Calculated properties

PBE run on NiSi, (001) thin film, approximately 8 Å thick finished: DOS within ~0.2 eV of EF = 0.523 states/eV per atom
PBEsol run on Hf4NiP in P4/mcc, tetragonal, (101) facet, film thickness 6.0 Å finished: DOS within ~0.2 eV of EF = 1.020 states/eV per atom
PBE run on ZrTiSiGe in P21/m, (010) surface, 3.7 Å film finished: DOS within ~0.2 eV of EF = 1.037 states/eV per atom
PBE run on SrRu2As2 in I4/mmm, tetragonal finished: DOS within ~0.2 eV of EF = 0.329 states/eV per atom
WC run on rock-salt TaC in Fm-3m, cubic, (001) facet, film thickness 4.5 Å finished: DOS within ~0.2 eV of EF = 0.371 states/eV per atom
PBE run on GdO in F-43m, (110) surface, 5.7 Å film (remark: not the ground state; doubtful) finished: DOS within ~0.2 eV of EF = 0.972 states/eV per atom, spin polarization P close to the Fermi level = -23.09 %
r²SCAN run on Zr2Ir in I4/mcm, tetragonal, (101) facet, film thickness 8.5 Å finished: DOS within ~0.2 eV of EF = 0.973 states/eV per atom
PBE+D3(BJ) run on Ga3N2As in I-4m2, tetragonal, (100) facet, film thickness 3.5 Å finished: DOS within ~0.2 eV of EF = 0.104 states/eV per atom
LDA run on CoNiB2 in Amm2, orthorhombic finished: DOS within ~0.2 eV of EF = 0.531 states/eV per atom, Fermi velocity averaged over the Fermi surface = 3.193 10⁵ m/s
PW91 run on Nb3W in Fm-3m, cubic, (110) facet, film thickness 9.2 Å finished: DOS within ~0.2 eV of EF = 1.071 states/eV per atom
WC run on D023-ZrGa3 in I4/mmm, tetragonal, (100) facet, film thickness 4.0 Å (remark: doubtful) finished: DOS within ~0.2 eV of EF = 0.525 states/eV per atom
optB88-vdW run on PdAu in P-6m2, hexagonal finished: DOS within ~0.2 eV of EF = 0.586 states/eV per atom, Fermi velocity averaged over the Fermi surface = 5.582 10⁵ m/s